Calculated properties

1. ZnCu3 (P6_3/mmc, No. 194), Al atom occupying a Zn lattice site, 1 out of 6: GGA-PBEsol (remark: doubtful) density of states within about 0.4 eV of the Fermi level 0.270 states/eV per atom